First-principles data

zinc-blende gallium(III) phosphide, Cu replacing Ga, charge 0, spin 1, about C3v symmetry, nucleus: P with 4 Ga at 2.36 to 2.38 Å, 5.92 Å from the atom with the most spin, mean of 6 alike by HSE06 (remark: sensitive to the k-mesh; the isotropic part lacks core polarization) → eigenvalue of A(³¹P) closest to zero 3.14 MHz, ³¹P hyperfine parameter A_yy (principal value of intermediate magnitude) 3.60 MHz, ³¹P principal hyperfine coupling constant (largest in magnitude) 27.6 MHz